First-principles data

At the r²SCAN+rVV10 level, Nb$_2$PdTe$_6$ (niobium palladium telluride) (#12) shows a G-modulus of 20 GPa and a modulus of elasticity in tension of 53 GPa.
At the r²SCAN level, BaNiSi$_2$ (barium nickel silicide) (#59) shows a particle elongation (Gibbs–Wulff construction) of 1.08, a flatness of the equilibrium crystal shape of 1.32, a relative area of the most exposed facet family in the Wulff construction of 33.8 %, an average surface energy γ$_{avg}$ of the Wulff particle of 0.81 J/m², an energy of formation of a 5 nm nanocrystal of -0.431 eV per atom and a Wadell sphericity of the Wulff polyhedron of 0.90.
At the r²SCAN+U with 1 eV on Fe level, FeSbO$_4$ (#65) (face: (0 1 0), u: Fe 1) shows an overpotential for the oxygen evolution reaction (OER) of 0.75 V, a reaction free energy of the OH* → O* step of 1.95 eV and a free energy of adsorption ΔG$_{ads}$ of OH of 1.98 eV.
At the r²SCAN+rVV10 level, Ti$_3$SnO$_8$ (titanium tin oxide) (#65) shows a net magnetic moment μ of 0.00 μB/atom.
According to r²SCAN, the (103) face of La$_4$Ir intermetallic (#141) has a work function of 2.66 eV.
At the r²SCAN+rVV10 level, La$_3$Cu$_3$Bi$_4$ intermetallic (#220) shows a heat of formation of -0.78 eV per atom.
At the r²SCAN level, rock-salt NbC(100) (#225) shows an adsorption energy of intact H$_2$O (r²SCAN) of -0.58 eV.
According to r²SCAN+rVV10, TlGe$_3$SbTe$_5$(10$\bar{1}$7) (#160) has a surface formation energy of 0.38 J/m².
According to r²SCAN, TlCuZrTe3 (Cmcm) has a G-modulus of 16 GPa and a modulus of elasticity in tension of 42 GPa.
At the r²SCAN+rVV10 level, Ba$_2$PtGa intermetallic (#160) (remark: the magnetic order is undecided) shows a maximum atomic magnetic moment μ$_{max}$ of 0.06 Bohr magnetons, a volume magnetization μ$_{0M}$ of 0.06 T and a magnitude of the spin polarisation of the Fermi-level density of states of 15 %.
According to r²SCAN, Mg3BiSb (P3m1) has a crystallographic density D$_x$ of 4.96 g cm⁻³, a ΔE vs. competing phases of 16 meV/atom and an energy of cohesion of 2.40 eV per atom.
At the r²SCAN+rVV10 level, Cs$_2$Sb$_3$Te$_6$(021) (#12) shows a surface formation energy of 0.23 J/m².